Calculated properties

With HSE06, we obtain for alpha-quartz GeO₂ a calculated bandgap energy of 5.49 eV. When GeO2 (P3121) is measured, the band gap is 6.6 eV (hexagonal, quartz type).

With HSE06, we obtain for Ta₂Hg₂O₇ (C2/c) a calculated bandgap energy of 2.74 eV. Measurements on Ta2Hg2O7 (Fd-3m) find a band gap of 1.8 eV.